Calculated properties

compound; case; method; remark; energy gained by binding F, relative to interstitial F 4.7 Å into a-Si₃N₄, for E_F at the centre of the Al₀.₂₅Ga₀.₇₅N gap [eV]; E_b,F (positive if bound) w.r.t. interstitial F 4.7 Å into amorphous Si₃N₄ at E_F = E_C(Al₀.₂₅Ga₀.₇₅N) [eV]
an N dangling bond (backed by two Si and one Al) with added F near the interface of Si3N4 on the polar faces of Al0.25Ga0.75N; 1.1 Å into the amorphous Si3N4 from interface 1, the metal face, (0001), of Al0.25Ga0.75N against Si3N4; HSE06; "one site in one model; the site was built around H, so may be tight; a lower structure may be missing; the passivant doesn't stay bonded at the defect; the defect moves or rebonds away from this site; not checked against measurements"; -0.98; -1.01